Relaxed structures from a DFT study of these cases:
- a regular As-As bond with added N near the interface of Al2O3 on As-terminated In0.5Ga0.5As(001)
- a regular As-As bond near the interface of Al2O3 on As-terminated In0.5Ga0.5As(001)

They can include metastable forms and reference structures, such as a clean host or a free molecule. Learned potentials proposed many of the starting structures, and made any amorphous part.

A periodic cell (Al58As56Ga24H4In24NO81, charge +1), relaxed in r2SCAN:
248
Lattice="11.849 0 0 0 11.7451 0 -0.5169 -0.4714 31.2563" pbc="T T T"
As 0.918 0.742 0.211
As 4.128 4.713 0.219
As 8.095 7.744 0.247
As 7.935 2.06 0.251
As 10.623 4.833 0.408
H 5.237 5.733 0.429
As 0.648 6.497 0.507
As 3.445 9.354 0.637
As 9.572 9.703 0.647
In 11.78 2.751 1.562
In 5.766 8.722 1.56
Ga 2.624 11.469 1.604
In 5.697 2.936 1.693
Ga 8.495 0.001 1.76
Ga 2.598 5.712 1.911
Ga 8.977 5.945 1.858
In 11.662 8.609 1.888
As 4.072 1.306 3.024
As 10.057 1.39 3.118
As 7.358 4.422 3.118
As 4.15 7.197 3.192
As 7.217 10.175 3.222
As 1.383 4.115 3.306
As 1.36 10.139 3.305
As 10.098 7.292 3.522
Ga 8.658 2.839 4.577
Ga 2.81 2.726 4.684
In 5.677 5.72 4.694
Ga 2.765 8.645 4.678
In 11.552 11.62 4.674
In 5.615 11.664 4.652
In 11.678 5.644 4.778
Ga 8.611 8.756 4.776
As 1.377 1.299 6.142
As 7.283 1.374 6.084
As 4.124 4.214 6.174
As 9.978 4.238 6.173
As 1.406 7.193 6.173
As 7.235 7.237 6.176
As 4.072 10.159 6.156
As 9.992 10.194 6.214
Ga 8.621 -0.07 7.606
In 5.723 2.783 7.646
In 11.625 2.779 7.604
Ga 2.742 5.709 7.602
Ga 8.619 5.761 7.606
In 11.613 8.663 7.614
Ga 2.71 11.594 7.637
In 5.652 8.703 7.654
As 4.093 1.328 9.107
As 10.006 1.346 9.093
As 1.351 4.282 9.075
As 7.276 4.302 9.114
As 4.069 7.172 9.093
As 9.975 7.224 9.091
As 1.345 10.131 9.113
As 7.253 10.214 9.083
Ga 2.728 2.829 10.525
Ga 8.667 2.839 10.536
In 11.549 5.709 10.533
Ga 2.692 8.617 10.543
Ga 8.597 8.732 10.528
In 5.7 -0.091 10.616
In 11.593 -0.132 10.564
In 5.638 5.727 10.597
As 1.345 1.404 11.982
As 1.274 7.165 12.017
As 7.228 7.253 12.007
As 4.106 10.074 11.972
As 9.951 10.19 12.028
As 7.301 1.455 12.064
As 4.068 4.232 12.107
As 9.999 4.241 12.073
Ga 2.727 -0.147 13.287
Ga 8.555 5.739 13.416
In 11.473 8.615 13.45
Ga 8.687 0.018 13.504
Ga 2.608 5.684 13.486
In -0.211 2.809 13.57
In 5.677 8.69 13.565
In 5.735 2.86 13.65
As 1.212 10.283 14.667
As 4.175 1.099 14.855
As 9.842 7.139 14.927
As 3.882 7.236 14.909
As 7.351 10.267 14.915
As 10.073 1.412 15.15
As 7.207 4.552 15.132
As 1.358 4.208 15.151
Ga 2.551 8.912 16.132
Ga 2.876 2.506 16.345
Ga 8.688 8.827 16.388
Ga 8.674 3.054 16.464
In 11.448 5.732 16.452
In -0.214 11.453 16.54
In 5.78 -0.185 16.567
In 5.319 5.929 16.631
As 0.586 7.952 17.435
As 4.57 3.594 17.706
As 6.333 8.36 17.728
As 2.086 0.474 17.81
H 8.511 0.486 17.796
As 7.379 1.5 17.805
As 10.559 9.474 17.965
As 3.372 9.981 18.209
As 10.01 4.486 18.273
N 5.332 10.116 18.258
H 1.037 7.716 18.861
Al 3.051 3.951 19.44
O 1.446 4.662 19.743
O 9.663 -0.24 19.764
O 6.922 5.931 19.777
O 0.074 1.944 19.914
Al -0.114 3.737 19.87
Al 8.678 5.711 19.978
Al 6.975 7.853 20
Al 1.649 1.033 20.126
O 4.515 0.352 20.244
Al 7.5 1.795 20.232
O 7.056 9.574 20.343
Al 5.645 10.768 20.349
O 8.836 7.472 20.406
Al 10.464 1.059 20.505
O 9.194 2.346 20.518
O 2.802 2.466 20.533
O 3.863 5.159 20.542
Al 8.381 10.698 20.569
O 6.086 2.81 20.707
O 7.123 0.182 20.826
Al 4.516 1.927 20.804
Al 5.516 5.746 20.854
Al 2.171 5.843 21.03
O 5.49 7.498 21.108
O 1.194 -0.109 21.326
O 2.673 7.516 21.388
O 11.203 3.845 21.596
O 8.781 4.959 21.604
O 0.422 6.385 21.584
Al 9.9 8.251 21.668
O -0.25 8.892 21.837
O 9.217 9.888 21.9
O 4.755 10.047 21.91
Al 9.379 3.325 22.023
Al 4.176 8.337 21.997
O 10.561 0.77 22.284
O 6.283 5.132 22.379
Al 1.129 7.847 22.379
Al 0.699 10.395 22.39
O 4.409 2.669 22.502
Al 6.195 3.339 22.46
O 2.033 4.785 22.502
O 7.815 2.542 22.601
Al 0.225 4.997 22.631
Al 2.764 3.264 22.879
Al 7.963 5.905 22.927
O 9.335 7.165 22.99
O 1.984 9.386 23.026
O 1.28 2.458 23.344
Al 9.79 10.847 23.251
Al 11.45 1.871 23.354
Al 4.838 10.971 23.493
O 5.93 0.756 23.705
O 10.121 3.013 23.686
O 4.143 7.716 23.702
O -0.387 10.73 23.831
O 8.508 0.031 23.992
Al 7.509 1.489 24.002
O 3.577 0.515 24.094
O 1.275 7.287 24.078
O 7.134 7.075 24.21
O 6.151 3.152 24.299
O -0.366 5.167 24.317
O 6.169 10.01 24.324
Al 4.684 1.921 24.446
O 8.338 4.853 24.386
O 9.101 9.448 24.535
Al 8.852 7.724 24.622
Al 2.629 8.559 24.555
O 3.278 3.315 24.658
Al 5.439 7.191 24.769
O 3.809 9.969 24.813
Al 9.988 4.311 24.917
Al 7.742 10.452 24.934
O -0.008 1.403 25.027
Al 6.715 4.615 25.121
Al 1.539 2.386 25.25
O 5.164 5.486 25.265
Al 0.855 6.084 25.321
Al -0.092 -0.288 25.414
Al 3.064 -0.305 25.648
O 7.932 1.665 25.799
Al 3.66 4.632 25.843
O 2.512 5.895 25.942
O 9.617 6.948 25.944
O 1.4 10.738 25.93
Al 5.349 9.853 25.95
O 2.502 1.295 26.276
O 4.985 1.951 26.259
O 1.002 3.685 26.264
O 5.363 8.097 26.3
O 2.277 8.431 26.312
O 10.346 0.03 26.481
O 9.888 3.457 26.457
Al 9.56 1.662 26.604
O 7.135 10.261 26.567
Al 6.594 2.308 26.778
O 6.84 4.074 26.764
O 0.334 6.703 26.904
O 4.442 11.095 26.863
Al 10.621 7.54 27.238
O 11.181 9.24 27.25
Al 1.178 9.549 27.333
Al 3.533 2.027 27.54
O 3.561 3.848 27.464
Al 2.179 6.978 27.476
Al 1.124 3.652 28.002
Al 5.235 7.617 28.036
Al 10.655 10.808 27.989
O 3.868 6.516 28.241
Al 7.719 10.01 28.232
Al 9.717 3.699 28.316
O 8.434 8.453 28.339
O 9.408 1.921 28.375
O 6.932 2.011 28.442
Al 6.779 4.835 28.359
O 6.616 6.573 28.411
O 0.496 11.12 28.364
O 1.883 2.122 28.615
Al 4.777 11.198 28.633
O -0.473 4.098 28.705
O 1.712 5.287 28.711
O 1.803 8.435 28.654
O 9.076 11.1 28.715
O 8.489 4.908 28.761
O 10.368 6.753 28.83
O 4.725 9.149 28.785
O 4.486 1.323 28.895
Al 3.647 4.887 28.991
O 6.575 11.157 28.995
Al 8.462 6.855 29.083
Al 8.026 0.786 29.216
O 5.452 4.089 29.24
O 3 11.03 29.179
Al 1.576 0.449 29.347
Al -0.061 5.733 29.355
Al 3.081 9.269 29.586
Al 5.694 2.339 29.709
H 9.478 9.453 30.477

A periodic cell (Al58As56Ga24H4In24NO81, charge +1), relaxed in r2SCAN:
248
Lattice="11.849 0 0 0 11.7451 0 -0.5169 -0.4714 31.2563" pbc="T T T"
As 0.962 0.699 0.206
As 7.953 2.061 0.241
As 4.13 4.658 0.181
As 8.111 7.685 0.245
As 10.6 4.708 0.381
H 5.234 5.667 0.458
As 0.614 6.39 0.496
As 3.473 9.284 0.593
As 9.588 9.638 0.664
In 11.774 2.659 1.583
In 5.774 8.645 1.564
Ga 2.636 11.372 1.605
In 5.695 2.844 1.677
Ga 8.976 5.833 1.842
Ga 8.501 11.673 1.76
Ga 2.589 5.609 1.897
In 11.657 8.49 1.906
As 4.088 1.192 3.034
As 10.062 1.282 3.144
As 7.355 4.309 3.13
As 4.149 7.091 3.189
As 7.237 10.066 3.242
As 1.391 4.009 3.32
As 1.371 10.02 3.307
As 10.098 7.155 3.531
Ga 8.649 2.711 4.604
Ga 2.812 2.591 4.695
In 5.665 5.592 4.7
Ga 2.765 8.515 4.694
In 5.618 11.53 4.675
In 11.55 11.476 4.688
In 11.675 5.513 4.806
Ga 8.613 8.605 4.799
As 7.296 1.217 6.121
As 1.391 1.139 6.163
As 4.141 4.056 6.195
As 9.993 4.08 6.209
As 1.421 7.042 6.205
As 7.255 7.057 6.205
As 4.085 10.004 6.19
As 10.013 10.025 6.239
In 11.632 2.599 7.638
Ga 2.754 5.533 7.63
Ga 8.633 11.489 7.634
In 5.722 2.608 7.685
Ga 8.63 5.57 7.664
In 5.664 8.514 7.67
In 11.623 8.49 7.662
Ga 2.71 11.422 7.68
As 10.034 1.131 9.13
As 1.378 4.083 9.111
As 4.104 6.968 9.127
As 7.281 9.997 9.106
As 4.109 1.132 9.162
As 7.297 4.077 9.186
As 10.001 7.028 9.151
As 1.363 9.937 9.182
Ga 2.735 2.624 10.588
Ga 8.68 2.566 10.603
In 11.585 5.497 10.582
Ga 2.739 8.404 10.588
Ga 8.61 8.522 10.586
In 5.704 11.395 10.64
In 11.593 11.404 10.646
In 5.651 5.506 10.653
As 7.339 1.088 12.132
As 1.381 1.167 12.06
As 10.031 3.994 12.091
As 1.358 6.928 12.063
As 7.234 7.044 12.071
As 4.147 9.829 12.058
As 9.955 9.951 12.128
As 4.099 4 12.182
Ga 8.581 5.49 13.408
Ga 2.767 11.352 13.379
In 11.584 8.411 13.463
In 5.741 2.492 13.634
In -0.218 2.552 13.622
Ga 2.663 5.466 13.593
In 5.685 8.427 13.692
Ga 8.658 11.406 13.707
As 1.263 10.059 14.776
As 10.001 6.835 14.852
As 4.226 0.793 14.982
As 7.255 4.158 15.018
As 3.92 7.015 15.114
As 10.048 1.165 15.219
As 1.397 3.938 15.181
As 7.313 9.834 15.285
Ga 2.569 8.748 16.343
Ga 2.844 2.216 16.385
Ga 8.664 2.81 16.535
In 5.394 5.345 16.49
In 11.523 5.473 16.473
Ga 8.955 8.346 16.46
In -0.261 11.229 16.592
In 5.724 11.284 16.871
As 0.612 7.695 17.514
As 4.473 3.281 17.827
As 1.913 0.432 17.914
As 6.894 7.047 17.852
H 8.467 0.357 17.971
As 7.327 1.357 17.952
As 10.623 9.241 18.036
As 9.939 4.387 18.228
As 3.052 10.006 18.463
N 4.918 10.21 18.698
H 1.042 7.453 18.943
Al 5.882 8.708 19.268
Al 2.966 4.093 19.402
O 6.985 5.977 19.554
O 1.37 4.793 19.694
O 9.688 -0.213 19.761
Al -0.16 3.803 19.851
Al 8.777 5.879 19.92
O 0.078 2.024 19.965
O 7.011 9.76 20.043
Al 1.672 1.166 20.223
O 9.405 7.43 20.253
O 4.426 0.61 20.414
Al 7.51 1.89 20.412
O 3.84 5.343 20.387
Al 5.563 11.05 20.445
Al 10.468 1.1 20.5
O 9.228 2.402 20.521
Al 8.361 10.737 20.526
O 2.719 2.68 20.63
Al 5.514 6.013 20.649
Al 4.513 2.241 20.708
O 6.127 3.013 20.653
O 5.192 7.766 20.69
O 7.131 0.257 20.97
Al 2.119 5.988 20.973
O 1.252 0.041 21.437
O 2.6 7.647 21.353
O 8.718 5.056 21.533
O 11.169 3.986 21.565
O 0.387 6.513 21.593
Al 9.997 8.307 21.602
Al 4.057 8.525 21.936
O -0.21 9.045 21.856
O 9.181 9.914 21.862
O 4.76 10.194 21.92
Al 9.379 3.46 21.973
O 6.254 5.41 22.206
O 10.569 0.807 22.273
O 4.434 2.9 22.443
Al 6.186 3.59 22.391
O 2.034 4.918 22.435
Al 1.113 7.957 22.386
Al 0.729 10.509 22.43
O 7.777 2.655 22.498
Al 0.225 5.102 22.604
Al 2.735 3.367 22.755
Al 7.969 6.059 22.852
O 9.332 7.28 22.957
O 2.042 9.485 23.005
Al 9.782 10.896 23.206
Al 11.437 1.946 23.321
O 1.239 2.613 23.297
Al 4.841 11.126 23.492
O 10.092 3.089 23.639
O 4.163 7.842 23.623
O 5.924 0.908 23.687
O -0.394 10.802 23.843
O 8.514 0.135 23.945
Al 7.518 1.601 23.927
O 3.577 0.658 24.066
O 1.276 7.407 24.083
O 6.159 3.348 24.218
O 7.133 7.179 24.189
O 8.343 4.973 24.313
O -0.365 5.259 24.292
O 6.173 10.162 24.312
Al 4.686 2.089 24.379
Al 2.65 8.67 24.543
O 9.097 9.556 24.516
O 3.256 3.431 24.592
Al 8.859 7.83 24.59
Al 5.434 7.309 24.718
O 3.816 10.095 24.795
Al 9.981 4.403 24.864
Al 7.753 10.575 24.918
O 0.011 1.5 24.99
Al 6.734 4.767 25.098
Al 1.552 2.512 25.194
O 5.162 5.61 25.236
Al 0.857 6.173 25.305
Al -0.088 -0.184 25.4
Al 3.069 -0.174 25.619
O 7.928 1.781 25.74
Al 3.66 4.731 25.793
O 2.521 6.003 25.917
O 9.618 7.068 25.927
Al 5.356 9.972 25.93
O 1.413 10.848 25.909
O 2.501 1.419 26.245
O 4.993 2.102 26.201
O 1.01 3.797 26.231
O 5.355 8.209 26.256
O 2.304 8.542 26.298
O 9.886 3.558 26.413
O 10.351 0.138 26.464
Al 9.555 1.765 26.558
O 7.151 10.352 26.553
Al 6.603 2.422 26.739
O 6.861 4.189 26.727
O 4.451 11.223 26.84
O 0.347 6.804 26.889
Al 10.633 7.643 27.221
O 11.195 9.344 27.238
Al 1.193 9.656 27.313
O 3.56 3.952 27.427
Al 2.195 7.084 27.448
Al 3.546 2.134 27.499
Al 1.137 3.738 27.969
Al 5.246 7.713 27.991
Al 10.669 10.915 27.972
O 3.877 6.615 28.222
Al 7.732 10.1 28.218
O 9.403 2.015 28.33
Al 9.724 3.79 28.28
Al 6.79 4.936 28.327
O 0.516 11.228 28.338
O 6.933 2.116 28.41
O 6.628 6.672 28.363
O 8.443 8.545 28.356
O 1.89 2.211 28.601
O 1.814 8.537 28.633
Al 4.789 11.3 28.607
O -0.465 4.187 28.662
O 8.501 5.002 28.732
O 1.726 5.374 28.693
O 4.747 9.246 28.744
O 9.09 11.189 28.703
O 10.388 6.843 28.815
O 4.494 1.425 28.854
Al 3.655 4.978 28.959
O 6.585 11.257 28.965
Al 8.476 6.933 29.063
Al 8.027 0.877 29.179
O 5.462 4.193 29.21
O 3.029 11.114 29.19
Al 1.602 0.534 29.337
Al -0.04 5.813 29.318
Al 3.111 9.344 29.566
Al 5.694 2.438 29.685
H 9.502 9.401 30.497

A periodic cell (Al58As56Ga24H4In24NO81, charge +1), relaxed in r2SCAN:
248
Lattice="11.849 0 0 0 11.7451 0 -0.5169 -0.4714 31.2563" pbc="T T T"
As 0.9 0.737 0.225
As 4.131 4.722 0.227
As 7.951 2.079 0.267
As 8.103 7.751 0.265
As 10.643 4.857 0.417
H 5.241 5.744 0.419
As 0.67 6.52 0.521
As 9.586 9.71 0.648
As 3.451 9.363 0.654
In 11.791 2.767 1.562
In 5.779 8.733 1.561
Ga 2.629 11.483 1.604
In 5.709 2.948 1.695
Ga 8.513 0.014 1.757
Ga 2.615 5.729 1.921
Ga 8.991 5.956 1.866
In 11.677 8.63 1.891
As 4.083 1.319 3.008
As 10.072 1.403 3.111
As 7.374 4.433 3.108
As 4.174 7.208 3.189
As 7.236 10.188 3.211
As 1.402 4.125 3.299
As 1.378 10.154 3.304
As 10.12 7.304 3.516
In 5.632 -0.063 4.629
Ga 8.673 2.85 4.565
Ga 2.832 2.738 4.671
In 5.704 5.731 4.687
Ga 2.79 8.661 4.664
In 11.571 11.639 4.664
In 11.703 5.659 4.767
Ga 8.636 8.772 4.76
As 1.402 1.314 6.118
As 7.298 1.386 6.061
As 9.999 4.252 6.145
As 1.433 7.211 6.149
As 7.27 7.249 6.149
As 4.097 10.178 6.131
As 4.149 4.224 6.153
As 10.017 10.204 6.194
Ga 8.641 -0.059 7.573
In 5.743 2.791 7.627
In 11.65 2.799 7.57
Ga 2.776 5.732 7.569
Ga 8.653 5.775 7.581
In 5.692 8.725 7.609
In 11.645 8.681 7.595
Ga 2.732 11.608 7.609
As 10.027 1.361 9.037
As 1.378 4.308 9.023
As 4.114 7.204 9.038
As 7.294 10.214 9.049
As 4.109 1.333 9.078
As 7.304 4.316 9.074
As 10.016 7.233 9.063
As 1.375 10.154 9.088
In 11.602 -0.107 10.516
Ga 8.697 2.848 10.484
Ga 2.737 2.851 10.47
In 11.602 5.731 10.508
In 5.675 5.76 10.54
Ga 2.753 8.646 10.495
Ga 8.645 8.739 10.5
In 5.721 -0.104 10.566
As 1.324 1.454 11.921
As 7.336 1.435 11.98
As 10.048 4.236 12.013
As 4.088 4.266 12.01
As 1.37 7.184 11.954
As 7.281 7.249 11.969
As 4.145 10.085 11.959
As 9.994 10.198 11.995
Ga 2.746 -0.071 13.191
Ga 2.66 5.684 13.445
Ga 8.642 5.743 13.358
In 11.612 8.668 13.365
Ga 8.684 0.004 13.46
In 5.753 2.865 13.492
In 5.733 8.666 13.539
In -0.215 2.828 13.58
As 1.226 10.422 14.616
As 4.067 1.306 14.718
As 10.022 7.138 14.797
As 3.934 7.207 14.879
As 7.368 10.273 14.893
As 7.288 4.435 14.998
As 10.039 1.396 15.116
As 1.355 4.289 15.104
Ga 2.643 9.069 15.979
Ga 8.945 8.85 16.176
In 5.456 -0.243 16.266
Ga 2.755 2.602 16.365
Ga 8.592 2.91 16.477
In 5.487 5.729 16.496
In 11.522 5.813 16.488
In -0.147 -0.126 16.57
N 4.221 9.804 16.893
As 0.763 8.063 17.411
As 7.082 7.78 17.5
H 8.31 0.249 17.695
As 2.086 0.64 17.696
As 4.566 3.566 17.69
As 7.202 1.286 17.789
As 4.794 8.437 17.822
As 10.664 9.529 17.863
As 9.981 4.515 18.253
H 1.185 7.864 18.853
Al 3.04 3.953 19.422
O 9.643 -0.215 19.718
O 1.433 4.668 19.758
Al -0.149 3.769 19.868
O 6.885 5.912 19.883
Al 1.571 1.061 20.017
O 0.007 1.982 19.953
Al 8.648 5.71 19.993
Al 6.987 7.839 19.973
Al 7.474 1.736 20.224
O 6.942 9.646 20.154
O 4.636 0.299 20.308
O 8.804 7.49 20.447
Al 10.418 1.079 20.502
O 2.798 2.438 20.484
O 9.136 2.352 20.526
Al 8.4 10.66 20.49
O 3.841 5.161 20.566
O 6.079 2.754 20.733
Al 4.487 1.907 20.795
Al 5.762 10.871 20.826
Al 5.476 5.767 20.918
Al 2.154 5.838 21.047
O 7.244 0.164 21.056
O 5.482 7.546 21.117
O 1.173 -0.118 21.239
O 2.67 7.518 21.419
O 11.16 3.878 21.597
O 8.748 4.967 21.626
O 0.411 6.401 21.604
Al 9.892 8.236 21.699
O -0.266 8.903 21.844
O 9.166 9.866 21.869
Al 9.345 3.332 22.033
Al 4.159 8.327 22.06
O 4.786 10.04 22.089
O 10.523 0.763 22.279
O 6.235 5.127 22.432
Al 1.116 7.864 22.394
Al 0.694 10.42 22.359
O 4.368 2.653 22.504
Al 6.165 3.324 22.476
O 2.001 4.778 22.521
Al 0.191 5.006 22.641
O 7.799 2.568 22.66
Al 2.735 3.26 22.905
Al 7.933 5.901 22.95
O 9.323 7.155 23.017
O 1.982 9.412 23.028
Al 9.755 10.857 23.217
Al 11.426 1.857 23.361
O 1.261 2.432 23.36
O 5.898 0.755 23.731
O 10.116 3.017 23.69
Al 4.805 10.978 23.654
O 4.121 7.715 23.75
O 11.437 10.738 23.806
O 8.495 0.028 24.019
Al 7.488 1.479 24.02
O 1.248 7.322 24.098
O 3.55 0.511 24.169
O 7.108 7.086 24.221
O 6.102 3.148 24.32
O -0.389 5.181 24.333
O 8.312 4.855 24.411
O 6.164 10.035 24.423
Al 4.653 1.93 24.482
O 9.084 9.445 24.529
Al 8.829 7.723 24.642
Al 2.598 8.576 24.591
O 3.252 3.307 24.681
Al 5.421 7.187 24.814
Al 9.968 4.308 24.926
O 3.789 9.961 24.89
O -0.04 1.383 25.038
Al 7.757 10.46 25.002
Al 6.685 4.602 25.137
Al 1.508 2.362 25.277
O 5.139 5.484 25.3
Al 0.823 6.112 25.333
Al -0.131 -0.313 25.41
Al 3.033 -0.311 25.721
O 7.903 1.654 25.818
Al 3.626 4.63 25.865
O 1.364 10.72 25.94
O 2.474 5.89 25.954
O 9.581 6.958 25.974
Al 5.358 9.846 26.043
O 2.467 1.286 26.329
O 4.957 1.951 26.294
O 0.973 3.661 26.286
O 5.361 8.087 26.345
O 2.251 8.424 26.345
O 10.313 0.012 26.49
O 9.866 3.449 26.464
Al 9.54 1.654 26.613
O 7.15 10.254 26.635
Al 6.572 2.302 26.803
O 6.825 4.066 26.781
O 0.301 6.713 26.916
O 4.439 11.105 26.915
Al 10.586 7.541 27.27
O 11.153 9.239 27.279
Al 1.146 9.539 27.361
O 3.529 3.847 27.487
Al 2.146 6.965 27.506
Al 3.51 2.028 27.582
Al 1.107 3.648 28.02
Al 10.638 10.812 28.011
Al 5.219 7.605 28.078
Al 9.702 3.692 28.322
O 3.846 6.51 28.26
Al 7.716 9.999 28.302
O 9.395 1.914 28.383
Al 6.767 4.831 28.374
O 6.602 6.567 28.445
O 8.435 8.443 28.379
O 0.482 11.121 28.377
O 6.916 1.998 28.462
O 1.869 2.127 28.654
O 11.358 4.089 28.719
O 1.685 5.293 28.72
O 1.777 8.431 28.682
Al 4.766 11.206 28.686
O 8.475 4.896 28.778
O 4.709 9.143 28.807
O 9.07 11.101 28.756
O 4.471 1.325 28.936
O 10.352 6.741 28.857
Al 3.63 4.884 29.012
Al 8.452 6.842 29.12
O 6.562 11.147 29.051
Al 8.021 0.79 29.244
O 5.439 4.083 29.247
O 2.982 11.029 29.201
Al 1.557 0.449 29.371
Al -0.086 5.718 29.388
Al 3.061 9.266 29.605
Al 5.687 2.343 29.736
H 9.503 9.438 30.479

A periodic cell (Al58As56Ga24H4In24NO81, charge +2, net moment 1 μB), relaxed in r2SCAN:
248
Lattice="11.849 0 0 0 11.7451 0 -0.5169 -0.4714 31.2563" pbc="T T T"
As 0.92 0.733 0.243
As 7.943 2.061 0.242
As 4.126 4.691 0.203
As 8.148 7.714 0.271
As 10.644 4.838 0.394
H 5.215 5.736 0.395
As 0.66 6.505 0.446
As 9.598 9.701 0.63
As 3.999 9.937 0.65
In 11.798 2.776 1.561
Ga 8.534 0.012 1.738
In 5.748 2.969 1.662
In 5.977 8.623 1.692
Ga 2.623 11.669 1.741
Ga 2.58 5.683 1.856
Ga 9.038 5.937 1.881
In 11.685 8.602 1.851
As 4.156 1.39 3.08
As 10.091 1.401 3.1
As 7.405 4.433 3.1
As 4.124 7.225 3.108
As 1.413 4.124 3.307
As 1.421 10.118 3.256
As 7.324 10.205 3.277
As 10.166 7.304 3.521
Ga 8.706 2.849 4.574
In 5.737 5.773 4.635
In 11.619 11.639 4.632
In 5.679 -0.064 4.668
Ga 2.87 2.783 4.707
Ga 2.821 8.676 4.677
In 11.736 5.663 4.785
Ga 8.714 8.775 4.802
As 1.45 1.304 6.108
As 7.35 1.386 6.08
As 4.206 4.272 6.146
As 7.312 7.243 6.143
As 4.139 10.17 6.142
As 10.04 4.24 6.154
As 1.482 7.206 6.158
As 10.104 10.208 6.208
Ga 8.705 -0.068 7.586
In 5.792 2.812 7.628
In 11.698 2.78 7.575
Ga 2.826 5.735 7.593
Ga 8.689 5.756 7.593
In 5.742 8.713 7.619
In 11.705 8.673 7.623
Ga 2.776 11.608 7.625
As 1.435 4.282 9.03
As 7.353 10.196 9.047
As 4.169 1.337 9.078
As 10.09 1.342 9.052
As 7.357 4.299 9.102
As 4.173 7.191 9.052
As 10.064 7.213 9.069
As 1.44 10.138 9.108
In 11.662 -0.13 10.537
Ga 2.799 2.836 10.5
Ga 8.756 2.814 10.506
In 11.654 5.701 10.515
Ga 2.814 8.623 10.515
Ga 8.691 8.716 10.514
In 5.782 -0.118 10.563
In 5.733 5.754 10.566
As 1.405 1.405 11.946
As 7.407 1.379 12.002
As 10.102 4.211 12.022
As 4.142 4.269 12.043
As 1.429 7.151 11.963
As 7.33 7.241 12.001
As 4.217 10.06 11.962
As 10.049 10.169 12.005
Ga 2.809 -0.143 13.224
Ga 8.682 5.707 13.377
In -0.197 8.619 13.362
Ga 8.764 -0.045 13.507
In 5.842 2.859 13.476
Ga 2.72 5.695 13.502
In -0.146 2.789 13.566
In 5.775 8.662 13.577
As 4.186 1.245 14.698
As 1.337 10.283 14.652
As 10.098 7.079 14.799
As 7.347 4.395 15
As 4.056 7.172 14.98
As 7.475 10.172 14.959
As 10.143 1.361 15.135
As 1.423 4.22 15.121
Ga 2.585 8.8 16.082
In 5.804 -0.057 16.281
Ga 2.913 2.558 16.316
Ga 8.972 8.649 16.299
Ga 8.727 2.959 16.47
In 11.538 5.693 16.495
In -0.133 11.439 16.52
In 5.588 5.692 16.557
As 7.058 7.663 17.482
As 0.724 7.919 17.48
As 3.77 10.421 17.613
H 8.462 0.392 17.788
As 2.056 0.637 17.775
As 7.356 1.43 17.805
As 4.574 3.541 17.756
As 10.696 9.455 17.95
As 9.989 4.474 18.258
H 1.249 7.752 18.889
N 4.538 9.8 19.028
Al 3.007 3.977 19.451
O 1.39 4.668 19.743
O 9.556 -0.278 19.765
O 6.847 5.883 19.831
O 0.038 1.901 19.931
Al -0.149 3.697 19.873
Al 6.893 7.854 19.923
Al 8.608 5.712 19.978
Al 1.66 1.027 20.167
O 6.919 9.588 20.174
Al 7.427 1.753 20.272
O 8.762 7.467 20.423
O 4.322 0.38 20.469
Al 10.403 1.011 20.485
O 9.135 2.31 20.509
Al 5.388 10.719 20.467
Al 8.234 10.679 20.544
O 2.734 2.528 20.609
O 3.801 5.169 20.573
O 6.041 2.819 20.725
O 6.991 0.161 20.872
Al 4.46 1.982 20.86
Al 5.455 5.745 20.9
Al 2.097 5.845 21.053
O 5.432 7.502 21.095
O 1.156 -0.152 21.313
O 2.592 7.515 21.426
O 11.151 3.823 21.591
O 8.734 4.941 21.6
O 0.347 6.382 21.607
Al 9.811 8.252 21.677
O -0.337 8.888 21.868
O 9.083 9.873 21.892
Al 9.329 3.302 22.005
Al 4.113 8.306 22.013
O 4.678 10.007 22.026
O 10.509 0.729 22.268
O 6.233 5.134 22.424
Al 1.042 7.834 22.429
Al 0.635 10.382 22.401
O 4.376 2.701 22.548
Al 6.161 3.343 22.484
O 1.957 4.777 22.52
O 7.766 2.52 22.6
Al 0.151 4.983 22.636
Al 2.696 3.249 22.85
Al 7.923 5.893 22.925
O 9.274 7.154 23.003
O 1.891 9.369 23.082
Al 9.72 10.837 23.222
Al 11.399 1.833 23.344
O 1.23 2.418 23.337
Al 4.777 10.967 23.549
O 5.873 0.748 23.741
O 10.07 2.975 23.67
O 4.076 7.692 23.727
O 11.391 10.729 23.836
O 8.457 0.018 24.003
Al 7.458 1.473 24.007
O 3.52 0.506 24.128
O 1.205 7.258 24.13
O 7.081 7.042 24.246
O 6.124 3.141 24.325
O 11.421 5.139 24.328
O 8.303 4.836 24.38
O 6.113 10.004 24.364
Al 4.628 1.922 24.45
O 9.042 9.432 24.543
Al 8.794 7.71 24.635
Al 2.563 8.538 24.59
O 3.206 3.301 24.661
Al 5.381 7.176 24.783
Al 9.936 4.268 24.898
O 3.744 9.949 24.861
O -0.066 1.395 25.037
Al 7.694 10.443 24.954
Al 6.676 4.63 25.115
Al 1.494 2.377 25.24
O 5.109 5.471 25.283
Al -0.148 -0.301 25.413
Al 0.805 6.019 25.356
Al 3.002 -0.316 25.674
O 7.893 1.647 25.804
Al 3.608 4.612 25.837
O 2.476 5.89 25.968
O 9.559 6.949 25.966
Al 5.298 9.842 25.979
O 1.335 10.728 25.966
O 0.963 3.697 26.25
O 2.438 1.288 26.295
O 4.932 1.952 26.271
O 5.317 8.082 26.319
O 9.849 3.434 26.449
O 2.217 8.42 26.365
O 10.301 0.007 26.495
Al 9.523 1.642 26.595
O 7.088 10.258 26.594
Al 6.553 2.312 26.756
O 6.814 4.076 26.759
O 4.395 11.094 26.89
O 0.288 6.654 26.958
Al 10.579 7.528 27.239
O 11.14 9.219 27.283
Al 1.125 9.538 27.371
Al 3.494 2.014 27.538
O 3.509 3.832 27.467
Al 2.149 6.952 27.495
Al 1.094 3.639 27.991
Al 5.212 7.594 28.043
Al 10.603 10.792 27.998
Al 9.684 3.687 28.293
O 3.837 6.507 28.271
Al 7.664 10.01 28.255
O 9.371 1.91 28.372
O 6.887 2.002 28.426
Al 6.751 4.814 28.356
O 6.587 6.551 28.43
O 8.364 8.454 28.382
O 0.439 11.1 28.411
O 1.834 2.111 28.626
Al 4.74 11.209 28.647
O 11.341 4.096 28.681
O 1.691 5.268 28.711
O 1.758 8.408 28.72
O 9.031 11.092 28.733
O 8.458 4.887 28.77
O 10.31 6.752 28.834
O 4.693 9.121 28.798
O 4.433 1.316 28.914
Al 3.618 4.865 28.982
O 6.527 11.16 29.023
Al 8.421 6.837 29.067
Al 7.995 0.792 29.198
O 5.418 4.074 29.232
O 2.952 11.009 29.181
Al 1.535 0.444 29.349
Al -0.088 5.743 29.281
Al 3.058 9.252 29.566
Al 5.661 2.329 29.695
H 9.479 9.419 30.449
